{"formula": "amorphous SiO2 with 4.1 OH per nm²", "case": "reaction O-H* + MoO2Cl2 → O-MoO2Cl* + HCl at a full inhibitor layer of butyl(dimethylamino)dimethylsilane (bound by SiMe2(nBu)(NMe2) + H* → SiC6H15* + C2H7N; 2.1 per nm²), 1.45 nm² cell", "xc": "r²SCAN+rVV10", "remark": "one patch of a glass that a learned potential made; the slab has a lower form", "reacting H–Cl bond distance at the saddle point [Å]": 1.41, "reacting Mo–O bond distance at the saddle point [Å]": 2.01, "reacting O–H bond distance at the saddle point [Å]": 1.41, "reacting Mo–Cl bond distance at the saddle point [Å]": 2.76}